First-principles data

compound	case	functional	result
aqueous [InCl(OH)(H2O)4]⁺	octahedral, singlet	ωB97M-V/SMD//B3LYP-D4 with no outer waters	intrinsic atomic orbital (IAO) charge of the In atom 1.51 e; IAO charge q(Cl) of the ligand atom -0.53 e; mean IAO partial charge on the H₂O ligands 0.16 e; OH ligand charge (IAO) -0.62 e; q_IAO(most positive H) 0.438 e
[In(C₇H₅O₃)(OH)(H₂O)₄]⁺ cation in water	octahedral, singlet, ligand bound by 1 carboxyl O, protonated at phenolic O; ligand, in any protonation state: salicylate	ωB97M-V/SMD//B3LYP-D4 with no outer waters	intrinsic atomic orbital (IAO) charge of the In atom 1.64 e; intrinsic atomic orbital charge on the salicylate ligand -0.62 e; mean IAO partial charge on the H₂O ligands 0.15 e; OH ligand charge (IAO) -0.61 e; q_IAO(most positive H) 0.439 e
[In(C₂H₂O₂S)(H₂O)₄]⁺ cation in water	distorted octahedral, singlet, ligand bound by 1 carboxyl O and 1 thiol S; ligand, in any protonation state: thioglycolate	ωB97M-V/SMD//B3LYP-D4 with no outer waters	intrinsic atomic orbital (IAO) charge of the In atom 1.44 e; intrinsic atomic orbital charge on the thioglycolate ligand -1.12 e; mean IAO partial charge on the H₂O ligands 0.17 e; q_IAO(most positive H) 0.443 e
[In(C₂H₈N₂)(H₂O)₄]³⁺ in aqueous solution	octahedral, singlet, ligand bound by 2 amine N; ligand, in any protonation state: ethylenediamine	ωB97M-V/SMD//B3LYP-D4 with no outer waters	intrinsic atomic orbital (IAO) charge of the In atom 1.67 e; intrinsic atomic orbital charge on the ethylenediamine ligand 0.57 e; mean IAO partial charge on the H₂O ligands 0.19 e; q_IAO(most positive H) 0.447 e
[In(C₄H₅NO₄)(H₂O)₃]⁺ cation in water	octahedral, singlet, ligand bound by 1 amine N and 2 carboxyl O; ligand, in any protonation state: L-aspartate	ωB97M-V/SMD//B3LYP-D4 with no outer waters	intrinsic atomic orbital (IAO) charge of the In atom 1.64 e; intrinsic atomic orbital charge on the L-aspartate ligand -1.21 e; mean IAO partial charge on the H₂O ligands 0.19 e; q_IAO(most positive H) 0.447 e
[In(C₂H₃N₃)(H₂O)₅]³⁺ in aqueous solution	octahedral, singlet, ligand bound by 1 ring N, protonated at ring N; ligand, in any protonation state: 1,2,3-triazole	ωB97M-V/SMD//B3LYP-D4 with no outer waters	intrinsic atomic orbital (IAO) charge of the In atom 1.71 e; intrinsic atomic orbital charge on the 1,2,3-triazole ligand 0.32 e; mean IAO partial charge on the H₂O ligands 0.19 e; q_IAO(most positive H) 0.450 e
[In(C₇H₆N₂)(H₂O)₅]³⁺ in aqueous solution	octahedral, singlet, ligand bound by 1 ring N, protonated at ring N; ligand, in any protonation state: benzimidazole	ωB97M-V/SMD//B3LYP-D4 with no outer waters	intrinsic atomic orbital (IAO) charge of the In atom 1.69 e; intrinsic atomic orbital charge on the benzimidazole ligand 0.34 e; mean IAO partial charge on the H₂O ligands 0.19 e; q_IAO(most positive H) 0.447 e
aqueous species In(CH₃N₅)(OH)(H₂O)₄²⁺	octahedral, singlet, ligand bound by 1 ring N, protonated at ring N; ligand, in any protonation state: 5-aminotetrazolate	ωB97M-V/SMD//B3LYP-D4 with no outer waters	intrinsic atomic orbital (IAO) charge of the In atom 1.64 e; intrinsic atomic orbital charge on the 5-aminotetrazolate ligand 0.25 e; mean IAO partial charge on the H₂O ligands 0.17 e; OH ligand charge (IAO) -0.58 e; q_IAO(most positive H) 0.443 e
aqueous species In(C₂H₈N₂)(OH)(H₂O)₃²⁺	octahedral, singlet, ligand bound by 2 amine N; ligand, in any protonation state: ethylenediamine	ωB97M-V/SMD//B3LYP-D4 with no outer waters	intrinsic atomic orbital (IAO) charge of the In atom 1.59 e; intrinsic atomic orbital charge on the ethylenediamine ligand 0.53 e; OH ligand charge (IAO) -0.61 e; mean IAO partial charge on the H₂O ligands 0.16 e; q_IAO(most positive H) 0.439 e
[In(NH₃)₆]³⁺ in aqueous solution	six-coordinate octahedral, total spin 0	ωB97M-V/SMD//B3LYP-D4 with no outer waters	intrinsic atomic orbital (IAO) charge of the In atom 1.60 e; average net charge per ammonia ligand from IAO population analysis 0.23 e; q_IAO(most positive H) 0.347 e
[In(C₂H₄NO₂)(OH)(H₂O)₃]⁺ cation in water	distorted octahedral, singlet, ligand bound by 1 amine N and 1 carboxyl O; ligand, in any protonation state: glycinate	ωB97M-V/SMD//B3LYP-D4 with no outer waters	intrinsic atomic orbital (IAO) charge of the In atom 1.61 e; intrinsic atomic orbital charge on the glycinate ligand -0.49 e; OH ligand charge (IAO) -0.61 e; mean IAO partial charge on the H₂O ligands 0.16 e; q_IAO(most positive H) 0.439 e
[InCl₃(OH)(H₂O)₂]⁻(aq)	dist. oct., spin mult. 1	ωB97M-V/SMD//B3LYP-D4 with no outer waters	intrinsic atomic orbital (IAO) charge of the In atom 1.21 e; mean partial charge per chlorine ligand in the intrinsic atomic orbital basis -0.60 e; OH ligand charge (IAO) -0.66 e; mean IAO partial charge on the H₂O ligands 0.12 e; q_IAO(most positive H) 0.428 e